MoSi2 in I4/mmm, #139, disorder due to antisite defects, long-range order parameter 0.50, where 1 is ordered and 0 random by GGA-PBEsol (remark: the lattice partly rebuilt itself on relaxing; a cell changed shape, which a film might not allow) => smallest nearest-neighbour separation between molybdenum atoms 2.41 angstrom, closest Mo···Si contact 2.35 angstrom, smallest nearest-neighbour separation between silicon atoms 2.29 angstrom